Crystal	Space group	System	Theory	Remark	Result
low-cristobalite SiO2(101) (single-silanol coverage: 4.9 nm⁻²)	-	band of the symmetric N-C stretch of CH3 bonded to N (mixed with the rock of CH3 bonded to N; 2 modes per cell) at the reacting site before the step O-Hf(C5H5)(NMe2)2* → O-HfH(C5H5)(NMe2)* + MeN=CH2 (earlier: HfCp(NMe2)3 binds at O-H and loses NMe2 as HNMe2), 1.6 nm² cell	GGA-PBEsol	not checked against measurements; rough, from few k-points	infrared intensity per cell, sum of the two in-plane polarizations 100 km/mol
InGaZnO4	P2/m	vacancy of In, Ga and Zn ordered in rows, charge -1, spin 1, on the In site with 6 O at a mean 2.19 Å, about C2h symmetry, nucleus: In with 6 O at 2.09 to 2.26 Å, 2.23 Å from the atom with the most spin, mean of 4 alike	PBEsol on HSE06 geometries	this charge is never the stable one	¹¹⁵In nuclear quadrupole coupling constant 137 MHz; spin density integrated over the atom's Voronoi cell -0.004 electrons